DFT-PBE gives a thin (010)-oriented layer of Ni₂GeSi (~12 Å thick, indexed on the ordered crystal's axes, outermost Ge replaced by Ti) a density of electronic states g(E) within roughly 0.2 eV on either side of the Fermi level of 0.658 states/eV per atom, a degree of spin polarisation around EF of 5.73 % and a max. atomic spin moment ms of 0.162 μB.
DFT-PBEsol predicts that CeCu₂SiGe (#107) (remark: doubtful) has a density of electronic states g(E) within roughly 0.2 eV on either side of the Fermi level of 1.054 states/eV per atom and a degree of spin polarisation around EF of 40.33 %.
DFT-PBEsol gives a (1 0 0) slab of CeRuPO (#129) (film thickness 4.0 Å) (remark: doubtful) a density of electronic states g(E) within roughly 0.2 eV on either side of the Fermi level of 1.327 states/eV per atom.
DFT (LDA) gives YCl (#166) a density of electronic states g(E) within roughly 0.2 eV on either side of the Fermi level of 1.579 states/eV per atom and an average band velocity magnitude at EF of 0.929 10⁵ m/s.
DFT-PBEsol gives a (0 1 0) slab of VMo₂GeSi₅ (#8) (film thickness 6.8 Å) a density of electronic states g(E) within roughly 0.2 eV on either side of the Fermi level of 0.731 states/eV per atom, a degree of spin polarisation around EF of -5.78 % and a max. atomic spin moment ms of 0.965 μB.
PBE+D3(BJ) gives an atomically thin sheet of Nb₅S₈ (#12) (1 ML) (remark: doubtful) a density of electronic states g(E) within roughly 0.2 eV on either side of the Fermi level of 0.345 states/eV per atom.
optB88-vdW predicts that La₂PI₂ (#164) has a density of electronic states g(E) within roughly 0.2 eV on either side of the Fermi level of 0.356 states/eV per atom.
DFT-r2SCAN predicts that a (1 0 0) slab of CaC2-type LuC₂ (film thickness 7.0 Å) has a density of electronic states g(E) within roughly 0.2 eV on either side of the Fermi level of 0.244 states/eV per atom.
DFT-PBEsol predicts that a (1 1 0) slab of CoNiAl₂ (#123) (film thickness 8.2 Å) has a density of electronic states g(E) within roughly 0.2 eV on either side of the Fermi level of 0.563 states/eV per atom, a degree of spin polarisation around EF of 5.49 % and a max. atomic spin moment ms of 0.299 μB.
DFT-r2SCAN predicts that WC-type MoP has a density of electronic states g(E) within roughly 0.2 eV on either side of the Fermi level of 0.360 states/eV per atom and an average band velocity magnitude at EF of 6.565 10⁵ m/s.
DFT (LDA) gives InAl₂N₂As (#156) a density of electronic states g(E) within roughly 0.2 eV on either side of the Fermi level of 0.139 states/eV per atom.
DFT-PBEsol predicts that a (0 1 0) slab of FeB-type YPt (film thickness 6.7 Å) has a density of electronic states g(E) within roughly 0.2 eV on either side of the Fermi level of 0.562 states/eV per atom.
DFT-PBEsol predicts that a (1 1 0) slab of Ti₂CuAl (#47) (film thickness 4.6 Å) has a density of electronic states g(E) within roughly 0.2 eV on either side of the Fermi level of 1.360 states/eV per atom.
RPBE gives the (111) surface of K (Im-3m) (7.6 Å film) a density of electronic states g(E) within roughly 0.2 eV on either side of the Fermi level of 0.785 states/eV per atom.
DFT-r2SCAN gives a (1 0 0) slab of TiNiAl₂ (#139) (film thickness 6.5 Å) a density of electronic states g(E) within roughly 0.2 eV on either side of the Fermi level of 0.697 states/eV per atom, a degree of spin polarisation around EF of 24.76 % and a max. atomic spin moment ms of 1.035 μB.
DFT-r2SCAN predicts that Al₂CS (#160) has a density of electronic states g(E) within roughly 0.2 eV on either side of the Fermi level of 0.087 states/eV per atom.
r²SCAN+rVV10 predicts that a (1 1 0) slab of CaGa₂C₂ (#10) (film thickness 10.2 Å) has a density of electronic states g(E) within roughly 0.2 eV on either side of the Fermi level of 0.218 states/eV per atom.
DFT-PBEsol predicts that HfFeGe (P-62m) has a density of electronic states g(E) within roughly 0.2 eV on either side of the Fermi level of 0.596 states/eV per atom.
vdW-DF2 gives CuSnO₂ (#99) (remark: doubtful) a density of electronic states g(E) within roughly 0.2 eV on either side of the Fermi level of 0.381 states/eV per atom.
DFT-PBEsol predicts that a (0 0 1) slab of TaNb₄N₅ (#87) (film thickness 6.5 Å) (remark: doubtful) has a density of electronic states g(E) within roughly 0.2 eV on either side of the Fermi level of 0.663 states/eV per atom.
DFT-PBEsol predicts that a (11-20) film of HfZr (about 10 Å thick, with Ga for the outermost Hf) has a density of electronic states g(E) within roughly 0.2 eV on either side of the Fermi level of 1.273 states/eV per atom.
WC predicts that an atomically thin sheet of ZrTe₂ (#164) (1 ML) has a density of electronic states g(E) within roughly 0.2 eV on either side of the Fermi level of 0.342 states/eV per atom.
r²SCAN+rVV10 gives the (111) surface of W (Im-3m) (7.3 Å film) a density of electronic states g(E) within roughly 0.2 eV on either side of the Fermi level of 0.900 states/eV per atom.
DFT-r2SCAN gives an atomically thin sheet of MoReS₄ (#59) (4-layer) a density of electronic states g(E) within roughly 0.2 eV on either side of the Fermi level of 0.435 states/eV per atom.